Calculations on the band of the symmetric C-H stretch of CH3 bonded to Si (3 modes per cell) at the reacting site after the step SiMe3(NMe2) → SiMe3* + NMe2* on bare α-quartz SiO₂(0001) surface, dangling bonds closed by siloxane bridges (supercell cross-section 1.4 nm²) with r2SCAN+rVV10 (remark: such values missed their lab check in r2SCAN+rVV10; the product may have lower forms) yield a harmonic wavenumber of the lowest mode in the band of 3014 cm-1 and a maximum harmonic wavenumber among the band's modes of 3027 cm-1. Calculations on Lu on Hf's site next to Ti on Hf's site in monoclinic HfO2 (P21/c) (charge 0, spin 1/2, about C1 symmetry, nucleus: Ti with 7 O at 1.82 to 2.24 Å, part of the defect, 2.08 Å from the atom with the most spin) with DD-PBE0 on HSE06 geometries (remark: not checked against measurements) yield a ⁴⁷Ti QCC of 21.7 MHz.